DFT results

Q: What does PBEsol give for 4H-copper (space group P63/mmc) (remark: doubtful: the k-mesh, or the interpolation on it, may be too coarse)?
A: The CTE perpendicular to c at 300 K is 13.23 ppm/K and the CTE ∥ c at 300 K is 15.80 ppm/K.
Measurements on Cu (fcc, Fm-3m) find a linear thermal expansion coefficient of 16.6 10⁻⁶/K (298 K). Measurements on Cu (phase not stated) find a linear thermal expansion coefficient of 16.5 10⁻⁶/K (mean, mostly over 0-100 C).